DFT-r2SCAN gives a Ga atom (bonded to 4 O at 1.84 to 1.87 Å) in amorphous Ga2O3 (defect-free, quenched sample 7) (remark: such values missed their lab check; a learned potential made the glass) a nuclear quadrupole coupling constant C_Q of ⁷¹Ga of -11.0 MHz and a quadrupolar asymmetry parameter ηQ of 0.53.
LAK on r2SCAN geometries gives a Ga atom (bonded to 4 O; 3.05 Å from the defect) at an O vacancy (charge +2; the missing O was bonded to 1 In and 2 Ga; nearest metals Ga at 2.1 Å, In at 2.3 Å, Ga at 3.1 Å, Ga at 3.5 Å and In at 3.6 Å) in amorphous In-Ga oxide (In:Ga = 1:5) (remark: such values missed their lab check; a learned potential made the glass) a nuclear quadrupole coupling constant C_Q of ⁷¹Ga of -31.8 MHz.
DFT-r2SCAN predicts that a Ga atom (bonded to 5 O at 1.86 to 2.17 Å) in amorphous Ga-Zn oxide (Ga:Zn = 5:1) (defect-free, quenched sample 5) (remark: such values missed their lab check; a learned potential made the glass) has a nuclear quadrupole coupling constant C_Q of ⁷¹Ga of -19.1 MHz and a quadrupolar asymmetry parameter ηQ of 0.59.